Simulation summary

Formula; Space group; Method; Result
As2 O8 Pb1 Sn1; C2/m; r2SCAN; calculated band-gap energy 3.53 eV
Ba3Rh7B2; R-3m; r2SCAN; "absorption cross section per unit volume of a small sphere in water from 400 to 700 nm 19 μm²/μm³; absorption cross section per unit volume of a small sphere in water from 700 to 1350 nm 5.3 μm²/μm³"
Ni1 Zn2; Pnma; r2SCAN; DOS(EF) 0.29 per eV per atom
Fe3RhPt4; Pmma; r2SCAN; formation energy from the elements -0.28 eV/atom